WSSe (R3m)
functional: LAK
remark: doubtful: it includes the strain energy of another functional's geometry
formation energy from the elements: -0.64 eV atom⁻¹

Hf3CN2 (C2/m), C2/m site ordering, fraction of unlike pairs = 44%
functional: LDA
formation energy from the elements: -2.02 eV atom⁻¹

PbSi (F-43m)
functional: PBEsol
remark: doubtful: it includes the strain energy of another functional's geometry
formation energy from the elements: 0.47 eV atom⁻¹

intermetallic FeCoPtPd (Pmmm)
functional: MACE-MPA-0 (machine-learned potential)
formation energy from the elements: -0.10 eV atom⁻¹

HfWO5 (Pm)
functional: PBEsol
formation energy from the elements: -2.70 eV atom⁻¹

SrHg2 (P6/mmm)
functional: PBEsol+D3(BJ)
formation energy from the elements: -0.59 eV atom⁻¹

hafnium zirconium tin selenide (Hf2ZrSnSe8) (I-42m)
functional: PBEsol
formation energy from the elements: -0.92 eV atom⁻¹

PbSiBiSb (R3m)
functional: rev-vdW-DF2
formation energy from the elements: 0.24 eV atom⁻¹

Cd2PCl (P3m1)
functional: r2SCAN
remark: doubtful: it includes the strain energy of another functional's geometry
formation energy from the elements: -0.48 eV atom⁻¹

ordered In0.5Ga0.5Te (R3m)
functional: PET-OMAD-S+D3(BJ) (machine-learned potential)
formation energy from the elements: -0.21 eV atom⁻¹

Fe2Co4GePb (P4/mmm)
functional: PBEsol
formation energy from the elements: 0.08 eV atom⁻¹

rock-salt ZnSe
functional: PBE+D3(BJ)
formation energy from the elements: -0.43 eV atom⁻¹
measured: ZnSe (stilleite, F-43m): formation enthalpy -163 kJ/mol

strontium bismuth tantalum oxide (Sr2BiTaO6) (P4/mmm)
functional: r2SCAN
remark: doubtful: it includes the strain energy of another functional's geometry
formation energy from the elements: -2.53 eV atom⁻¹

zirconium molybdenum nitride (ZrMoN2) (P-3m1)
functional: PBE
formation energy from the elements: -0.83 eV atom⁻¹

ordered PtS0.5Se1.5 (P3m1)
functional: PET-OMAD-S (machine-learned potential)
remark: doubtful: it includes the strain energy of another functional's geometry
formation energy from the elements: -0.41 eV atom⁻¹

Ti3Ta3Al2C4 (P-3m1)
functional: LDA
remark: doubtful: it includes the strain energy of another functional's geometry
formation energy from the elements: -0.82 eV atom⁻¹

SiWO5 (Pm)
functional: PBEsol
formation energy from the elements: -2.24 eV atom⁻¹

rock-salt CrN (Fm-3m)
functional: r2SCAN
remark: not the ground state; doubtful: it includes the strain energy of another functional's geometry
formation energy from the elements: -0.71 eV atom⁻¹
measured: formation enthalpy -28.2 kcal/mol, or -0.611 eV/atom (rock salt (B1), 298 K)

LaAl3C3 (P63/mmc)
functional: PBEsol
formation energy from the elements: -0.18 eV atom⁻¹

MgZnO2 (R-3m)
functional: LDA
remark: doubtful: it includes the strain energy of another functional's geometry
formation energy from the elements: -2.29 eV atom⁻¹

AlAuC2O6 (R-3)
functional: LDA
formation energy from the elements: -1.72 eV atom⁻¹

iron indium carbide (Fe22InC6) (Fm-3m)
functional: PBE
formation energy from the elements: 0.10 eV atom⁻¹

iridium cobalt silicide (IrCoSi2) (Pmn21)
functional: PBE
formation energy from the elements: -0.59 eV atom⁻¹

gallium aluminum oxide (GaAlO3) (Cm)
functional: LDA
remark: doubtful: it includes the strain energy of another functional's geometry
formation energy from the elements: -2.73 eV atom⁻¹